DFT results

* SrCu2O2 in I41/amd: HSE06 calculated band gap 3.18 eV; vs lab value: band gap 3.3 eV (298 K)
* Pd15P2 in R-3: r2SCAN calculated band gap 0.00 eV
* Ba4Bi2O in I4mm: HSE06 calculated band gap 1.10 eV
* KMn4As3 in P4/mmm: HSE06 calculated band gap 1.17 eV